{"formula": "Ti-Ru-Ir compound Ti8Ru5Ir", "sg": "P1", "xc": "HSE06", "remark": "doubtful: it includes the strain energy of another functional's geometry", "formation energy referenced to the R-3 phases of Ti4Ir3 and Ti4Ru3 [meV/atom]": -28.27}